silicon-I, oxygen–carbon complex (O_i–C_Si), charge 0, Cs symmetry, local vibrational mode: the 3rd highest of 5 by PBEsol at r²SCAN's lattice -> harmonic wavenumber (64-site cell, one k-point) 610 cm-1
α-cristobalite SiO2(101) slab bearing 4.9 single silanols (≡Si-OH) per square nanometer of surface, band of the Si-O stretch of OH bonded to Si (mixed with the motion of the slab's own bonds; bend of OH bonded to Si; one mode per cell) at the reacting site before the step O-HfCl3* + NH3 → O-HfCl2(NH2)* + HCl (earlier: HfCl4 binds at O-H and loses Cl as HCl), 1.6 nm² cell by rev-vdW-DF2 (remark: such values missed their lab check in r2SCAN+rVV10) -> harmonic wavenumber 946 cm-1